DFT results

crystal; system; method; remark; segregation energy relative to a substitutional site in bulk Cu (negative = favorable segregation) [eV]
Bi segregated at the Σ9 (114)[11̄0] symmetric tilt grain boundary in fcc Cu; Cu substitutional site, 1.0 Å off the boundary plane, 1 solute/1.08 nm²; DFT-r2SCAN; this method missed its lab check; -0.30